Computed values

ScHf2Ni3 in P4/mmm | r2SCAN | principal EFG component Vzz at the Sc site -1.61 ×10²¹ V/m² | EFG asymmetry parameter η at the Sc site 0.00 | magnitude of e²qQ/h at the Sc site 8.55 MHz | highest ν_NQR(Sc) 1.83 MHz | principal EFG component Vzz at the Hf site 4.72 ×10²¹ V/m² | EFG asymmetry parameter η at the Hf site 0.00